First-principles data

Cu2Ir3 in R-3m, no. 166 was studied in PET-OMat-S (machine-learned potential), where its bulk modulus equals 243 GPa. Within HSE, Ni3CuNb8 in C2/m, no. 12 is found to have a density of states within about 0.4 eV of the Fermi level of 0.581 states/eV per atom. Within GGA-PBEsol, Fe3N2 in R-3c, no. 167 is found to have a lowest optical phonon at the zone centre (negative if imaginary) of 176.3 cm⁻¹. Within MS0, Pb3Pt3Se5Te in P3m1, no. 156 (remark: doubtful: it includes the strain energy of another functional's geometry) is found to have a formation energy of -0.19 eV per atom.